Computed values

* triclinic C4H8N2O2Se (space group P-1, No. 2): HSE06+D3 largest Se–ligand distance in the first coordination shell 1.931 angstrom
* LaYbSe2S (space group Cmc21): HSE largest Se–ligand distance in the first coordination shell 2.954 angstrom
* monoclinic Tl2Cu2ZrSe4 (space group C2/m, No. 12), under biaxial strain of +1% in the (001) plane: HSE largest Se–ligand distance in the first coordination shell 2.725 angstrom
* TaSe5 (space group Cmcm), at 1.5 GPa: r²SCAN+D3(BJ) largest Se–ligand distance in the first coordination shell 2.633 angstrom, relative volume variation -4.508 %
* NbMoWSSe5 (space group Cm), +2.4% biaxial strain in the (001) plane: r²SCAN+D3(BJ) largest Se–ligand distance in the first coordination shell 2.615 angstrom, lattice strain Δd/d_0 of the (001) planes -1.037 %
* triclinic AlGaP2Te4Se4 (space group P1, No. 1), uniaxial strain ε = +1% along [100]: HSE largest Se–ligand distance in the first coordination shell 2.445 angstrom, mean transverse normal strain -0.253 %
* monoclinic TiMo3SSe7 (space group Cm, No. 8), at 2 GPa: r²SCAN+D3(BJ) largest Se–ligand distance in the first coordination shell 2.602 angstrom, relative volume variation -3.901 %
* monoclinic ZrSn2PtSe8 (space group P2/m, No. 10), at 2 GPa: HSE06+D3 largest Se–ligand distance in the first coordination shell 2.698 angstrom, relative volume variation -7.280 %
* alpha-germanium selenide (space group Pnma, No. 62), under biaxial strain of -3% in the (001) plane: r²SCAN+rVV10 largest Se–ligand distance in the first coordination shell 2.563 angstrom, lattice strain Δd/d_0 of the (001) planes 3.904 %
* orthorhombic Pb2Sn2SeS3 (space group Cmmm, No. 65), uniaxial strain ε = +1% along [001]: r²SCAN largest Se–ligand distance in the first coordination shell 3.019 angstrom, mean transverse normal strain -0.310 %
* monoclinic Ge4SeTe3 (space group Cm, No. 8), under biaxial strain of -1.2% in the (001) plane: HSE (remark: doubtful: two programs disagree under PBEsol) largest Se–ligand distance in the first coordination shell 2.643 angstrom
* triclinic SeS (selenium monosulfide) (space group P1, No. 1), at 3 GPa: HSE06+D3 largest Se–ligand distance in the first coordination shell 2.363 angstrom, relative volume variation -20.39 %
* monoclinic In4S2Se3Te (space group Pm, No. 6), at 4.5 GPa: r²SCAN+D3(BJ) largest Se–ligand distance in the first coordination shell 2.653 angstrom, relative volume variation -10.68 %
* monoclinic PbBi2Te2Se2 (space group P2/m, No. 10), uniaxial strain ε = -1.5% along [100]: r²SCAN+rVV10 largest Se–ligand distance in the first coordination shell 3.265 angstrom, mean transverse normal strain 0.487 %
* monoclinic Cu2ZnSnSe2Te2 (space group C2, No. 5), uniaxial strain ε = +0.75% along [001]: r²SCAN largest Se–ligand distance in the first coordination shell 2.613 angstrom, mean transverse normal strain -0.282 %
* monoclinic Cd6SnS3Se4 (space group Cm, No. 8), under biaxial strain of -2% in the (001) plane: r²SCAN largest Se–ligand distance in the first coordination shell 2.949 angstrom, lattice strain Δd/d_0 of the (001) planes 1.869 %